DFT results

Ge(100)-2×1:H, with a single H on every dimer atom, reaction Ge-H* + B2H6 → Ge-B2H5* + H2, in-plane cell area 1.28 nm², pressure of the gas 10 Pa by transition-state theory on rev-vdW-DF2//r2SCAN+rVV10 (remark: this method missed its lab check on sticking probabilities; a higher saddle may lie on the way; other bonds change too; the saddle may be that of another motion) => Arrhenius activation energy of the reaction from the adsorbed state at 250 °C 1.22 eV, log10 of the rate constant from the adsorbed state in s⁻¹ at 250 °C -0.1, log10 of the reverse rate constant in s⁻¹ at 250 °C -1.8, log10 of the reaction probability at 250 °C -13.6
bare (0001) face of ruthenium, bis(diethylamino)silane adsorbed on a full inhibitor layer of butanethiol (bound by BuSH → C4H9S* + ½ H2; 5.7 per nm²), less one molecule per cell,, slab cell with a surface area of 1.57 nm² by transition-state theory on r2SCAN+rVV10 (remark: not checked against measurements; with estimated vibrations) => log10 of the rate coefficient for molecular desorption in s⁻¹ at 150 °C 12.7
bare (110) face of tungsten, H2 adsorbed on a full inhibitor layer of trimethoxy(phenyl)silane (bound by SiPh(OMe)3 → SiC9H13O3* + ½ H2; 1.3 per nm²), in-plane cell area 1.48 nm², pressure of the gas 10 Pa by transition-state theory on optB88-vdW//r2SCAN+rVV10 (remark: r2SCAN+rVV10 missed its lab check on layers' densities and losses; some of the layer's molecules broke further as it was packed) => log10 of the equilibrium fractional coverage by the intact molecule at 250 °C, ignoring reactions -7.5
amorphous Al2O3 with 7.2 OH per nm², bis(tert-butylimido)bis(dimethylamido)molybdenum adsorbed on a full inhibitor layer of acetic acid (bound by AcOH + OH* → C2H3O2* + H2O; 5.4 per nm²), less one molecule per cell,, 1.11 nm² cell by r2SCAN+rVV10 (remark: not checked against measurements; crowded by its periodic images; one patch of a glass that a learned potential made; the reference layer relaxed to a lower form; the slab has a lower form) => molecular adsorption energy (negative if bound) -1.13 eV
Si(100)-(2×1), with one NH2 and one H on each dimer, and every NH2 on the same side of the row, 1.18 nm² cell by HSE06-D3(BJ)//r2SCAN+rVV10 => energy of the slab's lowest empty electronic level with the vacuum level at zero -2.86 eV
a-HfO₂ slab with 6.7 surface OH per nm², reaction [C4H7O2]* + Hf(NMe2)4 → NMe2* + [C4H7O2]Hf(NMe2)3* (Hf(NMe2)4 = tetrakis(dimethylamido)hafnium) at a full inhibitor layer of butanoic acid (bound by nPrCOOH + OH* → C4H7O2* + H2O; 5.0 per nm²), less one molecule per cell,, in-plane cell area 1.19 nm², pressure of the gas 10 Pa by transition-state theory on r2SCAN+rVV10 (remark: not checked against measurements; a higher saddle may lie on the way; from a constrained structure, not a true saddle; one patch of a glass that a learned potential made; the product can fall back, so it assumes a further step that takes 1 s; with estimated vibrations) => log10 of the net rate per site in s⁻¹ at 150 °C, for this reaction in the absence of competing ones -43.4, log10 of the net rate per site in s⁻¹ at 250 °C, for this reaction in the absence of competing ones -39.1, log10 of the net rate per site in s⁻¹ at 350 °C, for this reaction in the absence of competing ones -36.1
pristine TiN(100), tricarbonyl(trimethylenemethane)ruthenium adsorbed on a full inhibitor layer of (dimethylamino)dimethyl(octyl)silane (bound by SiMe2(nOct)(NMe2) → SiC12H28N* + ½ H2; 1.1 per nm²), slab cell with a surface area of 1.78 nm² by optB88-vdW//r2SCAN+rVV10 (remark: not checked against measurements) => molecular adsorption energy (negative if bound) -0.68 eV
a-SiO₂ slab with 4.1 surface OH per nm², reaction C4H7O2* + H2O → nPrCOOH + OH* at a full inhibitor layer of butanoic acid (bound by nPrCOOH + OH* → C4H7O2* + H2O; 3.4 per nm²), in-plane cell area 1.45 nm², pressure of the gas 10 Pa by transition-state theory on ωB97M-V//r2SCAN+rVV10 (remark: r2SCAN+rVV10 missed its lab check on layers' densities and losses; a higher saddle may lie on the way; one patch of a glass that a learned potential made; the loss may only thin the layer; the slab has a lower form) => log10 of the net rate per site in s⁻¹ at 150 °C, for this reaction in the absence of competing ones -5.6, log10 of the net rate per site in s⁻¹ at 250 °C, for this reaction in the absence of competing ones -4.5, log10 of the net rate per site in s⁻¹ at 350 °C, for this reaction in the absence of competing ones -3.7, log10 of the net rate per site in s⁻¹ at 450 °C, for this reaction in the absence of competing ones -3.1
β-Si₃N₄(0001) surface terminated with 6.0 Si-H and 6.0 NH groups per nm², bis(ethylcyclopentadienyl)ruthenium adsorbed, slab cell with a surface area of 1.50 nm² by optB88-vdW//r2SCAN+rVV10 (remark: not checked against measurements) => molecular adsorption energy (negative if bound) -0.93 eV
AlN(0001), with NH2 on three in four of the top Al atoms and NH3 on the rest, carrying the product of Mo(MeCp)(CO)2(NO) → Mo(MeCp)(CO)(NO)* + CO, reaction Mo(MeCp)(CO)(NO)* + H2 → MoH(CO)(NO)* + MeCpH, in-plane cell area 1.00 nm², pressure of the gas 10 Pa by transition-state theory on rev-vdW-DF2//r2SCAN+rVV10 (remark: not checked against measurements; the adsorbed and transition states count from slightly different forms of the surface; the polar slab has an unscreened field; the reference surface relaxed to a lower form) => log10 of the rate constant from the adsorbed state in s⁻¹ at 250 °C -3.4
amorphous WO3 with 4.1 OH per nm² (a model of tungsten's native oxide), reaction O-H* + MoCl5 → O-MoCl4* + HCl at a full inhibitor layer of 3-hexyne (bound by hexyne + H* → C6H11*; 2.7 per nm²), less one molecule per cell,, 1.46 nm² cell by optB88-vdW//r2SCAN+rVV10 (remark: not checked against measurements; from a constrained structure, not a true saddle; one patch of a glass that a learned potential made; the products lie above the transition state) => ΔE_TS (vs. separated reactants) -0.11 eV, transition-state energy difference between the inhibited and uninhibited surfaces (inhibited − uninhibited, each at its best site) 0.27 eV
hydroxylated rutile-type SnO₂(110) with 4.7 μ1-OH and 4.7 μ2-OH per nm², reaction O-[C3H9Si]* + MoO2Cl2 → O-MoOCl2(O[C3H9Si])* at a full inhibitor layer of (dimethylamino)trimethylsilane (bound by SiMe3(NMe2) + H* → SiC3H9* + C2H7N; 2.3 per nm²), less one molecule per cell,, in-plane cell area 1.29 nm², pressure of the gas 10 Pa by transition-state theory on rev-vdW-DF2//r2SCAN+rVV10 (remark: not checked against measurements; a structure isn't fully relaxed; from a constrained structure, not a true saddle; sensitive to the slab's thickness; with estimated vibrations) => log10 of the rate constant from the adsorbed state in s⁻¹ at 400 °C 0.0
θ-TaN(0001), with a full layer of NH in the places of the next N, MoO2Cl2 adsorbed, 0.89 nm² cell, gas at 10 Pa by transition-state theory on optB88-vdW//r2SCAN+rVV10 (remark: not checked against measurements; crowded by its periodic images; its electronic state is in doubt; the adsorbed molecule is an ion) => log10 of the equilibrium fractional coverage by the intact molecule at 250 °C, ignoring reactions -4.9
H-passivated 4H-SiC(0001) with one H atom per top-layer Si, reaction Si-H* + Hf(OtBu)4 → Si-Hf(OtBu)3* + tBuOH (Hf(OtBu)4 = tetrakis(tert-butoxo)hafnium), slab cell with a surface area of 1.56 nm² by optB88-vdW//r2SCAN+rVV10 (remark: r2SCAN+rVV10 missed its lab check on barriers; from a constrained structure, not a true saddle; on the hexagonally stacked one of this polytype's two terraces) => surface reaction barrier starting from the adsorbed state 2.11 eV, ΔE_TS (vs. separated reactants) 1.14 eV
OH-terminated wz-CoO(0001), 5.7 bridge-bonded OH per nm², a model for cobalt's native oxide, reaction C3H9OSi* + H2 → C3H10OSi + H* at a full inhibitor layer of (dimethylamino)trimethylsilane (bound by SiMe3(NMe2) + H* → SiC3H9* + C2H7N; 2.8 per nm²), slab cell with a surface area of 1.40 nm² by HSE06-D3(BJ)//r2SCAN+rVV10 (remark: r2SCAN+rVV10 missed its lab check on layers' densities and losses) => ΔE_TS (vs. separated reactants) 0.75 eV, highest barrier measured from an on-path minimum 0.70 eV, ΔE, separated reactants → adsorbed products 0.61 eV, ΔE_r for non-interacting reactants going to non-interacting products 1.72 eV, E_des of the gaseous product 1.11 eV
bare Mo(110), MoF6 adsorbed on a full inhibitor layer of butanethiol (bound by BuSH → C4H9S* + ½ H2; 5.9 per nm²), less one molecule per cell,, 1.54 nm² cell, gas at 10 Pa by transition-state theory on optB88-vdW//r2SCAN+rVV10 (remark: not checked against measurements; with estimated vibrations) => log10 of the equilibrium fractional coverage by the intact molecule at 400 °C, ignoring reactions 0.0
bare Cu(111), reaction Ta(NtBu)(NMe2)3 → Ta(NtBu)(NMe2)2* + NMe2* (Ta(NtBu)(NMe2)3 = (tert-butylimido)tris(dimethylamido)tantalum) at a full inhibitor layer of butanethiol (bound by BuSH → C4H9S* + ½ H2; 6.1 per nm²), less one molecule per cell,, 1.48 nm² cell by r2SCAN+rVV10 (remark: not checked against measurements; a surface atom is drawn up, over an unknown barrier; an inhibitor lifts off the surface, over an unknown barrier; an unconfirmed saddle; includes a rearrangement of the surface; the inhibitors move aside, over an unknown barrier) => ΔE_TS (vs. separated reactants) 2.12 eV, surface reaction barrier starting from the adsorbed state 2.78 eV, transition-state energy difference between the inhibited and uninhibited surfaces (inhibited − uninhibited, each at its best site) 3.51 eV
unpassivated (111)-oriented CoSi₂ with a terminal Si-Co-Si trilayer, reaction [C6H6N]* + MoCl5 → Cl* + [C6H6N]MoCl4 at a full inhibitor layer of aniline (bound by aniline → C6H6N* + H*; 3.6 per nm²), in-plane cell area 1.10 nm², pressure of the gas 10 Pa by transition-state theory on optB88-vdW//r2SCAN+rVV10 (remark: not checked against measurements; an unconfirmed saddle; the adsorbed precursor is ionized, so this holds only at about one per cell; with estimated vibrations) => log10 of the net rate per site in s⁻¹ at 250 °C, for this reaction in the absence of competing ones -8.3, log10 of the net rate per site in s⁻¹ at 400 °C, for this reaction in the absence of competing ones -6.8, log10 of the net rate per site in s⁻¹ at 550 °C, for this reaction in the absence of competing ones -5.9
Si₀.₅Ge₀.₅(100)-2×1 surface with one hydrogen atom bonded to each end of every dimer, tetrakis(ethylmethylamido)hafnium adsorbed, in-plane cell area 1.22 nm², pressure of the gas 10 Pa by transition-state theory on optB88-vdW//r2SCAN+rVV10 (remark: not checked against measurements; crowded by its periodic images; one random arrangement of the alloy) => log10 of the equilibrium fractional coverage by the intact molecule at 250 °C, ignoring reactions -5.7